First-principles data

Compound, System, Method, Remark, Result
amorphous Ga-Zn oxide (Ga:Zn = 5:1), "Ga atom (neighbours O at 1.84, 1.85, 1.87 and 1.87 Å; nearest metal Zn at 2.80 Å; 5.1 Å from the defect) at an O vacancy (charge +1; the missing O was bonded to 3 Ga; nearest metals Ga at 2.0 Å, Ga at 2.4 Å, Ga at 2.5 Å, Ga at 3.1 Å and Zn at 3.5 Å)", LAK on r2SCAN geometries, not checked against measurements; a learned potential made the glass; the isotropic part lacks core polarization; this form is never the stable one in HSE06, ⁶⁹Ga isotropic HFC constant 99.0 MHz; smallest-magnitude principal value of the ⁶⁹Ga hyperfine tensor 96.0 MHz; intermediate-magnitude ⁶⁹Ga A-tensor principal component 96.0 MHz; ⁶⁹Ga HFC tensor principal value of greatest magnitude 106 MHz
amorphous InGaZnO4 with a low mass density of 5.24 g cm⁻³, metal with the most spin at an O vacancy (charge +1), LAK on r2SCAN geometries, not checked against measurements; a learned potential made the glass; the isotropic part lacks core polarization; such forms are almost never the stable ones; some sites aren't minima in HSE06, isotropic ⁶⁹Ga hyperfine coupling (mean over 21 sites where that is Ga) 1922 MHz; isotropic ⁶⁹Ga hyperfine coupling (lowest of 21 sites where that is Ga) 842 MHz; isotropic ⁶⁹Ga hyperfine coupling (highest of 21 sites where that is Ga) 3525 MHz; scatter (1σ) of the isotropic ⁶⁹Ga hyperfine coupling (over 21 sites where that is Ga) 733 MHz
amorphous Ga-Zn-O with Ga:Zn = 1:5, "Ga atom (neighbours O at 1.79, 1.83 and 1.93 Å; nearest metal Zn at 2.82 Å; 1.78 Å from the defect) with the most spin in its sphere at an O vacancy (charge +1; the missing O was bonded to 1 Ga and 2 Zn; nearest metals Ga at 1.8 Å, Zn at 1.8 Å, Zn at 1.8 Å, Zn at 3.1 Å and Zn at 3.4 Å)", r2SCAN, not checked against measurements; a learned potential made the glass; this method's Ga and In couplings were 30 to 70% too small in two measured radicals; the isotropic part lacks core polarization; this form is never the stable one in HSE06, ⁶⁹Ga isotropic HFC constant 997 MHz; smallest-magnitude principal value of the ⁶⁹Ga hyperfine tensor 950 MHz; intermediate-magnitude ⁶⁹Ga A-tensor principal component 955 MHz; ⁶⁹Ga HFC tensor principal value of greatest magnitude 1086 MHz
amorphous Ga-Zn oxide (Ga:Zn = 2:1), "Ga atom (neighbours O at 1.80, 1.82, 1.88 and 1.89 Å; nearest metal Ga at 2.98 Å; 4.26 Å from the defect) at an O vacancy (charge +1; the missing O was bonded to 3 Ga; nearest metals Ga at 1.6 Å, Ga at 1.9 Å, Ga at 2.2 Å, Zn at 3.4 Å and Ga at 3.5 Å)", LAK on r2SCAN geometries, not checked against measurements; a learned potential made the glass; the isotropic part lacks core polarization; this form is never the stable one in HSE06, ⁶⁹Ga isotropic HFC constant 19.4 MHz; smallest-magnitude principal value of the ⁶⁹Ga hyperfine tensor 17.4 MHz; intermediate-magnitude ⁶⁹Ga A-tensor principal component 17.9 MHz; ⁶⁹Ga HFC tensor principal value of greatest magnitude 22.8 MHz